First-principles data

amorphous SiO₂ with a methylated surface, used as a model of SiOCH, having 2.8 Si-CH₃ and 1.4 OH per square nanometer, reaction OH* + aniline → NHPh* + H2O, 1.45 nm² slab cell, gas phase at 10 Pa; transition-state theory on rev-vdW-DF2//r²SCAN+rVV10 (remark: this method missed its lab check on sticking probabilities; one patch of a glass that a learned potential made; the slab may have a lower form; with estimated vibrations); activation energy for reaction out of the adsorbed state from the Arrhenius equation at 250 °C: 1.66 eV; log10 of the first-order rate constant for reaction of the adsorbed species, in s⁻¹, at 250 °C: -4.2; common logarithm of the rate coefficient for the reverse process (per second) at 250 °C: 3.4; log10 of the reaction probability at 250 °C: -14.1